Calculated properties

formula & case & functional & remark & spin moment of the ferromagnetic slab after coating minus that before [μB per molecule] \\
\hline
bare Co(0001) & ordered monolayer of the thiol C12H26S (R-SH → RS* + ½ H2, R = dodecyl), 5.44 molecules per nm², 2 per cell & BEEF-vdW on rev-vdW-DF2 geometries & not checked against measurements; uncertain by about 0.2 μB & -0.4 \\
bare Ni(111) substrate & ordered monolayer of the phosphonic acid C10H6F17O3P (R-PO(OH)2 → RPO3H* + ½ H2, R = 1H,1H,2H,2H-perfluorodecyl), areal density 2.75 nm⁻², 1-molecule supercell & r²SCAN+rVV10 on rev-vdW-DF2 geometries & not checked against measurements; uncertain by about 0.2 μB & 0.3 \\